Simulation summary

LiTlSe2 in I-42d, Ga substituting for Tl, 1 in 8; PBEsol+D3(BJ); computed widest gap near the Fermi level 0.942 eV; computed gap between filled and empty levels 0.942 eV
Y3CoTe(010) slab in No. 11, 11.6 Å thick film; DFT (PBEsol); work function 3.10 eV
Sb2SeTe2 in P2/m, sheet, 3 layers; DFT (LDA); electron affinity 4.85 eV
FeCo2Ni in R3m, (11-20) surface, 7.4 Å film; hybrid DFT (HSE06) (remark: doubtful: the run may have ended in a false, metastable or unconverged electronic or spin state); work function 4.19 eV
BaCuSeF in P4/nmm, (100) surface, 4.2 Å film; HSE06+BSE; binding energy of the lowest direct exciton 1.291 eV; energy of the lowest bright exciton 0.708 eV
KLiS, (100)-oriented film, thickness ≈ 13 Å, Cs substituted for the outermost K; HISS+SOC; computed smallest direct gap 3.511 eV
WReS3Se in No. 8, 2D slab, number of layers: 1; DFT (LDA) (remark: doubtful); work function 4.16 eV
CuCd2GaTe2S2 in No. 5; HSE12s; computed band gap 1.69 eV